First-principles data

r²SCAN+rVV10 run on HfTe4(110) [P4/mcc], 9.2 Å film finished: surface energy = 0.24 J/m2
vdW-DF-cx run on YLiF4(001) [I41/a], 10.7 Å film (remark: doubtful: it includes the strain energy of another functional's geometry) finished: surface energy = 0.85 J/m2
r²SCAN run on MoTa(110) [I4/mmm], 14.4 Å film finished: surface energy = 3.47 J/m2
GGA-PBEsol run on ordered In0.75Ga0.25P(100) [I-42m], 11.5 Å film finished: surface energy = 1.00 J/m2